At the r2SCAN+rVV10 level, monoclinic CuCoAuSe<sub>3</sub> [P2/m] shows a volume of 21 Å³ per atom. At the r2SCAN meta-GGA level, KBaBi2MnFe3O10 [Pmm2] shows a volume of 13 Å³ per atom.